{"compound": "LaZnAl2Ge", "space_group": "I4mm", "method": "optB86b-vdW", "D(E) averaged from about 0.2 eV below to about 0.2 eV above EF [states/eV per atom]": 0.512}
{"compound": "HfZrSnSe6", "space_group": "P3m1", "method": "DFT (PBEsol)", "D(E) averaged from about 0.2 eV below to about 0.2 eV above EF [states/eV per atom]": 0.391}
{"compound": "CaMgZnSi2", "space_group": "I-4m2", "method": "HISS", "D(E) averaged from about 0.2 eV below to about 0.2 eV above EF [states/eV per atom]": 0.147, "isotropic shear modulus μ (Hill approximation) [GPa]": 42.10, "VRH Young's modulus [GPa]": 104.1, "elastic modulus C11 [GPa]": 130.5, "elastic modulus C12 [GPa]": 27.51, "elastic modulus C13 [GPa]": 31.56}
{"compound": "NiAs-type niobium monosulfide", "space_group": "P6_3/mmc", "system": "at 5 GPa", "method": "LDA (VWN)", "D(E) averaged from about 0.2 eV below to about 0.2 eV above EF [states/eV per atom]": 0.666, "mean Fermi velocity ⟨vF⟩ [10⁵ m/s]": 5.174}
{"compound": "CoIrNi2Si4", "space_group": "Pmm2", "method": "DFT (PBEsol)", "D(E) averaged from about 0.2 eV below to about 0.2 eV above EF [states/eV per atom]": 0.331, "spin polarization P close to the Fermi level [%]": -15.27, "maximum site-projected spin moment [μ_B]": 0.237}
{"compound": "BaPd2Sb2", "space_group": "C2/m", "system": "at 3 GPa", "method": "BLYP", "D(E) averaged from about 0.2 eV below to about 0.2 eV above EF [states/eV per atom]": 0.408}
{"compound": "Sc3Cu2Hg", "space_group": "P4/mmm", "method": "r2SCAN+SOC", "D(E) averaged from about 0.2 eV below to about 0.2 eV above EF [states/eV per atom]": 0.610}
{"compound": "ErZrCo2", "space_group": "Fm-3m", "system": "under biaxial strain of -3% in the (110) plane", "method": "r2SCAN meta-GGA", "D(E) averaged from about 0.2 eV below to about 0.2 eV above EF [states/eV per atom]": 0.424, "mean Fermi velocity ⟨vF⟩ [10⁵ m/s]": 5.179, "spin polarization P close to the Fermi level [%]": 35.71, "maximum site-projected spin moment [μ_B]": 2.693}
{"compound": "Au7Ag2", "space_group": "P-31m", "method": "DFT (PBEsol)", "D(E) averaged from about 0.2 eV below to about 0.2 eV above EF [states/eV per atom]": 0.247}
{"compound": "La3RuSn", "space_group": "Pm-3m", "system": "at 1 GPa", "method": "LDA+SOC", "D(E) averaged from about 0.2 eV below to about 0.2 eV above EF [states/eV per atom]": 0.605}
{"compound": "V6CrRu", "space_group": "Cmmm", "system": "at 5 GPa", "method": "MS2", "D(E) averaged from about 0.2 eV below to about 0.2 eV above EF [states/eV per atom]": 1.046}
{"compound": "Y4AlS3", "space_group": "I4/mmm", "system": "on the lattice of Y4InS3", "method": "HSEsol", "D(E) averaged from about 0.2 eV below to about 0.2 eV above EF [states/eV per atom]": 0.221, "isotropic shear modulus μ (Hill approximation) [GPa]": 51.16, "VRH Young's modulus [GPa]": 124.8, "elastic modulus C11 [GPa]": 178.5, "elastic modulus C12 [GPa]": 21.28, "elastic modulus C13 [GPa]": 19.60}
{"compound": "PbCd2SnS4", "space_group": "Pmmm", "method": "DFT-LDA", "D(E) averaged from about 0.2 eV below to about 0.2 eV above EF [states/eV per atom]": 0.169}
{"compound": "SbAlB2P4", "space_group": "P3m1", "method": "TASK", "D(E) averaged from about 0.2 eV below to about 0.2 eV above EF [states/eV per atom]": 0.205}
{"compound": "VNi", "space_group": "P4/nmm", "method": "LDA+SOC", "D(E) averaged from about 0.2 eV below to about 0.2 eV above EF [states/eV per atom]": 0.912}
{"compound": "SnGeSi", "space_group": "P-3m1", "method": "DFT-LDA", "D(E) averaged from about 0.2 eV below to about 0.2 eV above EF [states/eV per atom]": 0.206}